Simulation summary

Formula	Space group	System	Theory	Remark	⁹¹Zr isotropic hyperfine coupling constant [MHz]
baddeleyite (zirconia)	-	La–Nb complex (La<sub>Zr</sub>–Nb<sub>Zr</sub>), charge +1, spin 1/2, about C1 symmetry, nucleus: Zr with 7 O at 2.03 to 2.51 Å, 2.51 Å from the atom with the most spin	HSE06	a lower, rearranged state exists; the isotropic part is numerically unsure by about 3 MHz; the isotropic part lacks core polarization	14.0
tetragonal zirconium silicate (ZrSiO<sub>4</sub>)	I4<sub>1</sub>/amd, No. 141	F–vacancy complex (F<sub>O</sub>–v<sub>O</sub>), charge -2, spin 1/2, about Cs symmetry, nucleus: Zr with 6 O at 2.11 to 2.33 Å and 1 F at 2.26 Å, 3.38 Å from the atom with the most spin	r²SCAN on HSE06 geometries	hardly checked against measurements for such a metal; much of the isotropic part may be the PAW potential's error; the isotropic part is numerically unsure by about 3 MHz; the orbital term is left out, and may be large; the isotropic part lacks core polarization; in a test radical the isotropic part was over 25% off the all-electron value	13.9
HZO (HfZrO<sub>4</sub>)	Pc, No. 7	Sc–Ta complex (Sc<sub>Hf</sub>–Ta<sub>Hf</sub>), polar orthorhombic phase, Hf and Zr in alternate (001) planes, charge +1, spin 1/2, about C1 symmetry, nucleus: Zr with 7 O at 2.02 to 2.27 Å, 2.27 Å from the atom with the most spin	HSE06	the isotropic part is numerically unsure by about 3 MHz; the isotropic part lacks core polarization	7.70